When a defect pair of the hydrogen interstitial and the oxygen vacancy in ordered Hf₀.₅Zr₀.₅O₂ [Pc] (chemically ordered alloy, most stable configuration at every charge state) is calculated with HSE06 hybrid DFT (remark: the supercell may bias an open shell's anisotropy; its two charges lie on unlike sites or axes; a charge isn't stable at this strain; not checked against measurements), the CTL (-1/-2) referenced to the valence band edge, +2% in-plane biaxial strain on (001) is 5.441 eV. When F on O's site next to a vacancy of O in theta-Al2O3 [C2/m] (in its lowest form at each charge) is calculated with HSE06 hybrid DFT (remark: the supercell may bias an open shell's anisotropy; its two charges lie on unlike sites or axes; a charge isn't stable at this strain; not checked against measurements), the CTL (0/-1) referenced to the valence band edge, +2% in-plane biaxial strain on (001) is 5.581 eV. We ran HSE06 hybrid DFT on N on O's site next to interstitial Li in monoclinic HfO2 [P21/c] (in its lowest form at each charge) (remark: the pair may not be bound; the supercell may bias an open shell's anisotropy; it may have changed its form; a charge isn't stable at this strain; not checked against measurements) and found that its CTL (+3/+2) referenced to the valence band edge, +2% in-plane biaxial strain on (001) is 1.538 eV.